Simulation summary

| compound | symmetry | system | method | result |
|---|---|---|---|---|
| Ti5CuSb2 | I4/mcm | (110) surface, ending in half a plane of Ti2Sb2 over 2 Ti | r2SCAN meta-GGA | Ti surface-atom displacement along the outward normal, referenced to the slab center -0.22 Å; Sb surface-atom displacement along the outward normal, referenced to the slab center 0.07 Å |
| BaAg2PdF6 | C2/m | Ba vacancy | r²SCAN with HSE06 band edges | number of unpaired electrons in the 0 charge state 2; number of unpaired electrons in the -1 charge state 1; number of unpaired electrons in the -2 charge state 0.00 |